Computed values

PBE+D3 predicts that a 2D form of BiTeCl (+0.8% uniaxial strain along a shortest lattice vector) (remark: doubtful) has an electron affinity of 4.18 eV.